Calculated properties

[DFT (PBEsol)] B2 ZnZr: enthalpy of formation = -0.30 eV/atom
[BEEF-vdW] Re3PtS4Te4 [#160] (remark: doubtful: it includes the strain energy of another functional's geometry): enthalpy of formation = -0.29 eV/atom